TiFeAl5 (space group P4/mmm)
functional: r²SCAN
incompressibility: 111 GPa